{"formula": "interstitial O at the Σ3 (112)[1-10] symmetric tilt grain boundary in fluorite CoSi2", "case": "number of solute atoms per unit GB area = 0.96 nm⁻²", "xc": "r2SCAN", "shortest O-Si distance [Å]": 1.76, "Bader charge of the O solute [e]": -1.76, "expansion normal to the boundary, relative to the clean one [Å]": -0.03}
{"formula": "RuSi", "sg": "No. 221", "case": "interstitial O, another low-lying interstitial site, oxygen adjacent to 2 silicon and 2 ruthenium atoms, 1.60 Å from the nearest silicon position in the perfect crystal", "xc": "r2SCAN", "shortest O-Si distance [Å]": 1.76, "shortest O-Ru distance [Å]": 2.02}
{"formula": "Pd2Si", "sg": "No. 189", "case": "O bound to the Si vacancy, the lowest of the inequivalent Si sites, O next to 1 Si, host Si displaced off the lattice sites", "xc": "r2SCAN", "shortest O-Si distance [Å]": 1.67, "distance of O from the nearest ideal Si site (a vacated one) [Å]": 0.67}
{"formula": "IrSi", "sg": "No. 62", "case": "interstitial O diffusion, at the highest saddle for diffusion along [010], O next to 3 Si and 1 Ir, host Si displaced off the lattice sites", "xc": "r2SCAN", "shortest O-Si distance [Å]": 1.72, "shortest O-Ir distance [Å]": 2.05, "distance of O from the nearest ideal Si site (a vacated one) [Å]": 1.18, "length of O's hop [Å]": 1.32}